Zn7S2Se2Te3 (space group R3m) by DFT (PBEsol) -> theoretical energy band gap 0.31 eV
FrAg$_{3}$S$_{2}$ (space group P$\bar{3}$m1, No. 164) by DFT (PBEsol) -> ε(0) 7.4
Ca$_{2}$Zn$_{4}$SiGe$_{3}$ (space group Amm2, No. 38) by PET-MAD-S 1.6 (machine-learned potential) -> volume 18.9 Å^3/atom
Al$_{6}$P$_{3}$As$_{2}$Sb (space group P$\bar{4}$m2, No. 115) by TM -> volume 22.3 Å^3/atom
Ag$_{2}$CdPbS$_{2}$Se$_{2}$ (space group Fmm2, No. 42) by vdW-DF3-opt1 -> DOS within ~0.2 eV of E$_{F}$ 0.182 states/eV per atom
YHfCu$_{4}$Al$_{2}$ (space group P$\bar{6}$m2, No. 187) by SOGGA11 -> formation energy from the elements -0.38 eV per atom
RbI$_{2}$ (space group I4/mmm, No. 139) by B1WC -> volume 49.8 Å^3/atom
Sr$_{9}$P$_{5}$N (space group Cm, No. 8) by PET-OMat-S (machine-learned potential) -> volume 31.1 Å^3/atom
BaPt$_{2}$Sn$_{2}$ (space group I4/mmm, No. 139) by DFT (r2SCAN) (remark: without LO-TO splitting) -> highest-frequency Γ mode without LO–TO splitting 173 cm-1
TiWMo2Si8 (space group Pmmm) by r2SCAN+SOC -> formation energy from the elements -0.40 eV per atom
MgZn3Se2Te2 (space group P3m1), on the lattice of CdZn3Se2Te2 by evGW0@r2SCAN -> theoretical energy band gap 1.80 eV
BaWF$_{6}$ (space group Fm$\bar{3}$m, No. 225), +1% uniaxial deformation along [001] by DFT (r2SCAN) (remark: without LO-TO splitting) -> highest-frequency Γ mode without LO–TO splitting 628 cm-1